Computed values

Within MACE-MPA-0 (machine-learned potential), Ca3TaN3 [Cmcm] (remark: without LO-TO splitting) is found to have a top optical phonon of 746 cm-1.